Q: What does rev-vdW-DF2 give for monoclinic Sn3TiS4Se4 in Pm, No. 6?
A: The volume per atom is 24.1 Å^3/atom.

Q: What does DFT-LDA give for tetragonal MgGeAs2 in I-42d, No. 122 (-1.2% (100) biaxial strain)?
A: The electron effective mass is 0.06 m_0.

Q: What does GGA-PBEsol give for trigonal ZnLiNaS2 in P3m1, No. 156 (at the lattice parameters of NaLiZnSe2)?
A: The hole effective mass (harmonic mean over directions) is 0.657 m_0.

Task: estimate the LDA (VWN) result for VNb2CN2 in P-3m1.
Answer: near-Fermi-level density of states (DOS, window half-width ≈ 0.2 eV) 0.609 states/eV per atom

Task: estimate the LAK result for rhombohedral LiRb5SbAs in R3m, No. 160 (at the lattice parameters of K5LiSbAs).
Answer: hole effective mass (harmonic mean over directions) 1.241 m_0

Task: estimate the PET-OMat-S (machine-learned potential) result for monoclinic Ag3AsSSe3 in Cm, No. 8.
Answer: E_f -0.08 eV atom⁻¹

Q: What does r2SCAN meta-GGA give for orthorhombic Hf3SiO in Cmcm, No. 63 (+6.75% shear, axes [100] and [010])?
A: The mean distance to the closest neighbouring atom is 2.289 Å, the shortest Hf–X distance (X in the first shell) is 2.182 Å and the first-shell Hf bond distance (max.) is 2.476 Å.

Task: estimate the HSE06 hybrid DFT result for CsRbSn2O3 in R-3m (+2.4% shear strain between [1-100] and [0001]).
Answer: electron effective mass 0.34 m_0